Simulation summary

r2SCAN+rVV10 predicts that Sc5Sn3 (P63/mcm) has a particle elongation (Gibbs–Wulff construction) of 1, an equilibrium crystal shape (ECS) flatness of 1.181, a fraction of the Wulff shape covered by the predominant {hkl} family of 28 %, an average surface energy γ_avg of the Wulff particle of 1.46 J/m², a formation energy at a particle size of 5 nm of -0.520 eV/atom and a sphericity of the equilibrium crystal shape of 0.96.
r²SCAN gives Y3NiZn3Ge2 (P-62m) a particle elongation (Gibbs–Wulff construction) of 1.14, an equilibrium crystal shape (ECS) flatness of 1, a fraction of the Wulff shape covered by the predominant {hkl} family of 51 %, an average surface energy γ_avg of the Wulff particle of 1.32 J/m², a formation energy at a particle size of 5 nm of -0.510 eV/atom and a sphericity of the equilibrium crystal shape of 0.96.
r2SCAN+D4 gives Sb4Te3 (R-3m) a particle elongation (Gibbs–Wulff construction) of 1, an equilibrium crystal shape (ECS) flatness of 2.85, a fraction of the Wulff shape covered by the predominant {hkl} family of 56 %, an average surface energy γ_avg of the Wulff particle of 0.26 J/m², a formation energy at a particle size of 5 nm of -0.007 eV/atom and a sphericity of the equilibrium crystal shape of 0.76.
r2SCAN+rVV10 predicts that Au4Sn (C2/m) (remark: with most of the surface rearranged) has a particle elongation (Gibbs–Wulff construction) of 1.04, an equilibrium crystal shape (ECS) flatness of 1.04, a fraction of the Wulff shape covered by the predominant {hkl} family of 22 %, an average surface energy γ_avg of the Wulff particle of 0.921 J/m², a formation energy at a particle size of 5 nm of 0.122 eV/atom and a sphericity of the equilibrium crystal shape of 0.96.
r2SCAN+rVV10 predicts that MgPtIn4 (I4/mcm) has a particle elongation (Gibbs–Wulff construction) of 1.04, an equilibrium crystal shape (ECS) flatness of 1, a fraction of the Wulff shape covered by the predominant {hkl} family of 18 %, an average surface energy γ_avg of the Wulff particle of 0.88 J/m², a formation energy at a particle size of 5 nm of -0.217 eV/atom and a sphericity of the equilibrium crystal shape of 0.98.
r2SCAN+rVV10 gives CaEr2Te4 (P2/m) a particle elongation (Gibbs–Wulff construction) of 1.13, an equilibrium crystal shape (ECS) flatness of 1.059, a fraction of the Wulff shape covered by the predominant {hkl} family of 54 %, an average surface energy γ_avg of the Wulff particle of 0.51 J/m², a formation energy at a particle size of 5 nm of -1.560 eV/atom and a sphericity of the equilibrium crystal shape of 0.87.
r²SCAN gives MnNi7As2 (I4/mmm) (remark: with most of the surface rearranged) a particle elongation (Gibbs–Wulff construction) of 1, an equilibrium crystal shape (ECS) flatness of 1.052, an average surface energy γ_avg of the Wulff particle of 1.47 J/m², a formation energy at a particle size of 5 nm of -0.036 eV/atom and a sphericity of the equilibrium crystal shape of 0.94.
r2SCAN+rVV10 gives ordered Mg0.5Cd0.5Se (P-4m2) a particle elongation (Gibbs–Wulff construction) of 1, an equilibrium crystal shape (ECS) flatness of 1.04, a fraction of the Wulff shape covered by the predominant {hkl} family of 63 %, an average surface energy γ_avg of the Wulff particle of 0.56 J/m², a formation energy at a particle size of 5 nm of -0.961 eV/atom and a sphericity of the equilibrium crystal shape of 0.91.
r²SCAN predicts that HfTa3C4 (Pm-3m) has a particle elongation (Gibbs–Wulff construction) of 1, an equilibrium crystal shape (ECS) flatness of 1, an average surface energy γ_avg of the Wulff particle of 1.708 J/m² and a formation energy at a particle size of 5 nm of -0.619 eV/atom.
r2SCAN+rVV10 predicts that ordered HgGe0.5Si0.5As2 (I-4) has a particle elongation (Gibbs–Wulff construction) of 1.02, an equilibrium crystal shape (ECS) flatness of 1, a fraction of the Wulff shape covered by the predominant {hkl} family of 24 %, an average surface energy γ_avg of the Wulff particle of 0.673 J/m², a formation energy at a particle size of 5 nm of 0.112 eV/atom and a sphericity of the equilibrium crystal shape of 0.97.
r2SCAN+D4 predicts that high-pressure monoclinic niobium trisulphide has a particle elongation (Gibbs–Wulff construction) of 2.14, an equilibrium crystal shape (ECS) flatness of 2.82, a fraction of the Wulff shape covered by the predominant {hkl} family of 55 %, an average surface energy γ_avg of the Wulff particle of 0.32 J/m², a formation energy at a particle size of 5 nm of -0.906 eV/atom and a sphericity of the equilibrium crystal shape of 0.66.
r²SCAN predicts that YSc2Si4 (Immm) has a particle elongation (Gibbs–Wulff construction) of 1.01, an equilibrium crystal shape (ECS) flatness of 1.13, an average surface energy γ_avg of the Wulff particle of 1.16 J/m², a formation energy at a particle size of 5 nm of -0.599 eV/atom and a sphericity of the equilibrium crystal shape of 0.93.
r²SCAN predicts that delafossite copper(I) gallium oxide (R-3m) has a particle elongation (Gibbs–Wulff construction) of 1.86, an equilibrium crystal shape (ECS) flatness of 1, a fraction of the Wulff shape covered by the predominant {hkl} family of 90 %, an average surface energy γ_avg of the Wulff particle of 0.934 J/m², a formation energy at a particle size of 5 nm of -1.414 eV/atom and a sphericity of the equilibrium crystal shape of 0.80.
r²SCAN predicts that Zr10Hg3Sb3 (P-62m) has a particle elongation (Gibbs–Wulff construction) of 1, an equilibrium crystal shape (ECS) flatness of 1.06, a fraction of the Wulff shape covered by the predominant {hkl} family of 37.1 %, an average surface energy γ_avg of the Wulff particle of 1.51 J/m², a formation energy at a particle size of 5 nm of -0.261 eV/atom and a sphericity of the equilibrium crystal shape of 0.96.
r²SCAN predicts that KBi5Nb4O18 (Cm) (remark: with most of the surface rearranged) has a particle elongation (Gibbs–Wulff construction) of 1.075.
r²SCAN gives ZrMoN (P4/nmm) a particle elongation (Gibbs–Wulff construction) of 1, an equilibrium crystal shape (ECS) flatness of 1.401, a fraction of the Wulff shape covered by the predominant {hkl} family of 54 %, an average surface energy γ_avg of the Wulff particle of 1.86 J/m², a formation energy at a particle size of 5 nm of -1.043 eV/atom and a sphericity of the equilibrium crystal shape of 0.81.